Calculated properties

r²SCAN-D4 on a saddle from the learned potential OrbMol-v2 gives the gas-phase oxidative addition TaHCp2 + PH3 → TaH2(PH2)Cp2 (remark: not checked against measurements; DFT didn't confirm this saddle; strong spin-orbit coupling is left out) a triplet-path TS energy relative to the isolated reactants (electronic, no ZPE) of 139.7 kJ mol⁻¹.
PBE0-D3(BJ) on a saddle from the learned potential OrbMol-v2 predicts that the gas-phase oxidative addition Rh(C2H4)Cp + Cl2 → Rh(C2H4)CpCl2 (remark: not checked against measurements; DFT didn't confirm this saddle) has a relative electronic energy ΔE of the singlet TS (separated reactants as zero) of -150.4 kJ mol⁻¹.